Calculated properties

A-type La₂O₃, N substitutional on O (N_O), total magnetization (μB): 0 for q = +7, 1 for q = +6, metastable minimum for q = +6 / DFT-HSE06 (remark: it has rearranged away from the named sites; one charge is never the lowest (negative U); an unsure charge correction; the host also self-traps holes; such energies were too low in their lab check) / vertical emission energy if radiative (hole capture at charge +6): 2.54 eV / vertical photoionization energy (hole release from charge +7): 4.86 eV
3C-SiC (F-43m), O on C's site, net spin 0 μB at charge +2 and 1 μB at charge +1 / DFT-r2SCAN (remark: such energies were too low in their lab check) / vertical emission energy if radiative (electron capture at charge +2): 0.17 eV / vertical photoionization energy (electron release from charge +1): 0.39 eV / vertical emission energy if radiative (hole capture at charge +1): 1.33 eV / vertical photoionization energy (hole release from charge +2): 1.56 eV
diamond cubic Si (Fd-3m), Ga on Si's site next to interstitial Fe, net spin 4 μB at charge +1 and 3 μB at charge 0 / DD-r2SCAN (remark: such values missed their lab check) / vertical emission energy if radiative (electron capture at charge +1): 0.88 eV / vertical photoionization energy (electron release from charge 0): 1.04 eV / vertical emission energy if radiative (hole capture at charge 0): 0.11 eV / vertical photoionization energy (hole release from charge +1): 0.27 eV
monoclinic HfO₂ (P2₁/c, no. 14), Mg substitutional on Hf neighboring an O-site vacancy (Mg_Hf–V_O), O site with Hf coordination number 3 and average bond distance 2.08 Å, supercell moment 1 μB for charge -1, 0 μB for charge -2, metastable atomic arrangement for charge -2 / DFT-r2SCAN (remark: the host also self-traps holes; such energies were too low in their lab check) / vertical emission energy if radiative (hole capture at charge -2): 3.37 eV
cubic Y2O3, Mn on Y's site, on the Y site with 6 O neighbours at a mean 2.28 Å, net spin 3 μB at charge +1 and 4 μB at charge 0 / HISS (remark: the host also self-traps holes; such values missed their lab check) / vertical emission energy if radiative (hole capture at charge 0): 0.56 eV / vertical photoionization energy (hole release from charge +1): 3.91 eV
InGaZnO4 (P2/m), Al on Ga's site next to interstitial F, with its cations ordered, net spin 1 μB at charge 0 and 0 μB at charge -1 / DFT-r2SCAN (remark: such energies were too low in their lab check) / vertical emission energy if radiative (electron capture at charge 0): 1.06 eV / vertical photoionization energy (hole release from charge 0): 0.73 eV
α-Al₂O₃, Hf substitutional on Al neighboring a H interstitial defect (Hf_Al–Hᵢ), net magnetization 1 μB (q = +1), 0 μB (q = 0) / HISS (remark: one charge is never the lowest (negative U); such values missed their lab check) / vertical emission energy if radiative (electron capture at charge +1): 3.79 eV / vertical photoionization energy (electron release from charge 0): 7.56 eV / vertical emission energy if radiative (hole capture at charge 0): 1.88 eV / vertical photoionization energy (hole release from charge +1): 5.66 eV
bixbyite In2O3 (Ia-3), Na on In's site, on the In site with 6 O neighbours at a mean 2.18 Å, net spin 1 μB at charge -1 and 0 μB at charge -2 / DD-r2SCAN (remark: one charge is never the lowest (negative U); such values missed their lab check) / vertical emission energy if radiative (electron capture at charge -1): 0.52 eV / vertical photoionization energy (electron release from charge -2): 2.81 eV
β-Si₃N₄, O interstitial defect neighboring an O interstitial defect (Oᵢ–Oᵢ), total magnetization (μB): 0 for q = 0, 1 for q = -1, metastable minimum for q = 0 / DFT-r2SCAN (remark: such energies were too low in their lab check) / vertical emission energy if radiative (electron capture at charge 0): 2.86 eV / vertical photoionization energy (hole release from charge 0): 2.13 eV
rutile TiO₂ (P4₂/mnm, no. 136), Au substitutional on Ti (Au_Ti), m = 1 μB (q = 0) and 0 μB (q = -1), metastable geometry for q = 0 and -1 / DFT-r2SCAN (remark: one charge is never the lowest (negative U); depends on the cell's size; a lower state was found; such energies were too low in their lab check) / vertical emission energy if radiative (electron capture at charge 0): 0.46 eV / vertical photoionization energy (electron release from charge -1): 1.84 eV